Calculated properties

a-InGaZnO (In:Ga:Zn = 2:1:1) with one O atom replaced by F, O site with Zn–O = 1.94 Å and In–O = 2.12, 2.14, 2.19 Å before defect formation, EF = E_CBM, chemical potentials from ½F2 and ½O2 by HSE06 (relaxed in HSE06) (remark: a learned potential made the glass; not checked against measurements; one site in one model) -> formation energy (charge +1) -0.61 eV
MoH2Cp2 adsorbed on Si-terminated Mo3Si(110) by rev-vdW-DF2 (remark: this method missed its lab check on binding energies) -> harmonic free energy of adsorption at 10 Pa (200 °C) -0.12 eV, harmonic free energy of adsorption at 10 Pa (300 °C) 0.17 eV, harmonic free energy of adsorption at 10 Pa (400 °C) 0.45 eV
In-Zn-O in the amorphous phase (In:Zn at. ratio 1:1), In atom (bonded to 5 O; 2.51 Å from the defect) at interstitial H (charge -1; as H on metal; nearest metals In at 1.8 Å, Zn at 1.9 Å, In at 2.5 Å, In at 2.8 Å and Zn at 2.8 Å) by r2SCAN (remark: not checked against measurements; a learned potential made the glass; usually not the lowest form at this charge; without the cell's charged background, about 0.2 eV higher per unit of positive charge; with the core hole its sign may differ) -> initial-state In 1s binding-energy shift (relative to its element's mean in the defect-free film) -0.48 eV, initial-state In 1s binding-energy shift (relative to the same atom without the defect) -0.23 eV
bare C54-TiSi2(001), HfCl4 adsorbed on a full inhibitor layer of aniline (bound by aniline → C6H6N* + H*; 4.5 per nm²), less one molecule per cell,, 1.57 nm² cell by transition-state theory on r²SCAN+rVV10 (remark: not checked against measurements; the slab has a lower form; with estimated vibrations) -> Arrhenius activation energy of molecular desorption (250 °C) 0.65 eV, log10 of the prefactor of molecular desorption in s⁻¹ (250 °C) 17.6, log10 of the rate constant of molecular desorption in s⁻¹ (150 °C) 9.9, log10 of the rate constant of molecular desorption in s⁻¹ (250 °C) 11.4, log10 of the rate constant of molecular desorption in s⁻¹ (350 °C) 12.4
tetragonal (P42/nmc) HfO2 with Ba on 6.25% of the cation sites and compensating vacancies on 3.12% of the O sites, stress-free, one quasi-random Hf30Ba2O62 cell by r²SCAN+rVV10 (remark: not checked against measurements; the tetragonal cell is distorted, and is tetragonal only on average) -> mean optical permittivity 4.67
As2Se3 (C2/m), Hf on As's site, on the 4i site with 6 Se neighbours at a mean 2.68 Å, with the pure elements as reservoirs by HSE06 (remark: a hybrid suits this metal reservoir poorly; not checked against measurements) -> formation energy with Fermi level in mid gap -4.05 eV, most stable charge with Fermi level in mid gap 1 e, formation energy with Fermi level at valence band top (charge +1) -4.56 eV, formation energy with Fermi level at valence band top (charge -1) -2.92 eV
H at an O vacancy site in amorphous In Ga oxide with In and Ga in the atomic ratio 3:1, averaged across sites by r²SCAN + transition-state theory (remark: a learned potential made the glass; not checked against measurements; in r2SCAN it would probably ionise first at some sites) -> log10 of the lowest-barrier hop's rate per second (charge +1, from H on metal to a hydroxyl, at 100 °C) -1.0, log10 of the lowest-barrier hop's rate per second (charge +1, from H on metal to a hydroxyl, at 250 °C) 3.0, log10 of the lowest-barrier hop's rate per second (charge +1, from H on metal to a hydroxyl, at 400 °C) 5.3
SiO2 on Si(001), mean line of the regular Si atoms inside the Si in a stack by PBEsol on HSE06 geometries (remark: one small model of the interface; the frozen core made Si's shifts 12% too large in test molecules) -> standard deviation over atoms of the initial-state Si 2p shift 0.07 eV